At the LDA level, SnSi5 (space group P3m1, trigonal) shows a formation energy per atom of 0.1 eV/atom.
At the PBEsol level, Nb2GaSb3 (space group P-4m2, tetragonal) shows a lowest ω_opt(Γ) (< 0 if imaginary) of 91.77 cm-1.
According to r2SCAN, Ta2WTi3 (space group Amm2, orthorhombic) has an intrinsic resistivity at 300 K of 53 μΩ cm.
According to PBEsol, IrPtGe (space group F-43m, cubic) has a c44 of 61.82 GPa, a Poisson's ratio (Voigt–Reuss–Hill average) of 0.350, a polycrystalline longitudinal sound velocity of 4.594 km/s, a v_t (polycrystal) of 2.206 km/s and a Debye characteristic temperature from elastic data of 294.0 K.